DFT (r2SCAN) predicts that Pd2 Pt1 Tl1 [P4/mmm] has a bulk modulus K of 166 GPa. PET-OMat-S (machine-learned potential) predicts that O12 Re1 W3 [Im-3m] has a bulk modulus K of 221 GPa. SevenNet-0 (machine-learned potential) gives MnPtTe [R3m] a bulk modulus K of 97 GPa. DFT (r2SCAN) gives Si3O4 [Pbam] a bulk modulus K of 166 GPa. DFT (r2SCAN) gives BeAg2SnS4 [I-42m] a bulk modulus K of 67 GPa. DFT (PBEsol) gives Ge2 Ni3 Si2 Zr1 [Pm] a bulk modulus K of 138 GPa. HISS gives ZrMnCoSn [F-43m] a bulk modulus K of 188 GPa. PET-OMat-S (machine-learned potential) gives CaHfN2 [P4/nmm] a bulk modulus K of 116 GPa. SevenNet-l3i5 (machine-learned potential) predicts that Cr2SbTe6 [P-31m] (remark: doubtful: it relaxed to a cell whose proportions differ from the given one's by over 8%) has a bulk modulus K of 16 GPa. EAM (force field) predicts that Ag1 Co4 Pd1 [F-43m] has a bulk modulus K of 170 GPa. PET-OMat-S (machine-learned potential) predicts that AgNiCuAl [Pmmm] has a bulk modulus K of 135 GPa. rVV10 predicts that C12H12Cl4N2Ni [P-1] has a bulk modulus K of 21 GPa. PET-OMat-S (machine-learned potential) gives Ni1 P6 Sr1 [C2/m] a bulk modulus K of 45 GPa. PET-OMat-S (machine-learned potential) gives Ti2Ag3 [Cmcm] a bulk modulus K of 106 GPa. SevenNet-l3i5 (machine-learned potential) predicts that Be1 Ge1 Na2 P2 [P3m1] has a bulk modulus K of 43 GPa. PET-OMat-S (machine-learned potential) predicts that BaIrCu2 [R-3m] has a bulk modulus K of 67 GPa.